First-principles data

We ran DD-RSH-CAM on Al-site K in CuAu-ordered GaAlAs₂ (atomically ordered alloy) and found that its nearest-neighbor K-As distance (charge state +1) is 2.92 angstrom, its potassium displacement from the lattice site in the +1 charge state is 0.79 angstrom, its nearest-neighbor K-As distance (charge state 0) is 2.82 angstrom, its potassium displacement from the lattice site in the 0 charge state is 1.04 angstrom, its nearest-neighbor K-As distance (charge state -1) is 2.86 angstrom and its potassium displacement from the lattice site in the -1 charge state is 0.98 angstrom.